Computed values

| Formula | Space group | Functional | Volume [Å3/atom] |
|---|---|---|---|
| orthorhombic Bi3InO6 | No. 36 | r²SCAN | 16.0 |
| Sc3MoO6 | R-3 | r²SCAN | 12.0 |
| orthorhombic Ba2Rh3 | No. 64 | r²SCAN | 24.4 |
| Ba2MnGe2OS6 | P-421m | r²SCAN | 25.7 |
| rhombohedral Ag2HgI2 | No. 166 | optB86b-vdW | 37.0 |
| monoclinic MoNi5 | No. 12 | r²SCAN | 11.2 |
| trigonal ordered Ba0.875Ca0.125Bi2O6 | No. 162 | r²SCAN | 17.2 |
| cubic Sc12Ni6Ge | No. 204 | r²SCAN | 18.8 |
| tetragonal ZrAl2Ge | No. 139 | PBEsol | 17.0 |
| ScFe6Al6 | Immm | r²SCAN | 13.7 |
| orthorhombic MnV2O5 | No. 63 | r2SCAN+rVV10 | 12.9 |
| In10Si2O19 | Cmc21 | HSEsol | 14.3 |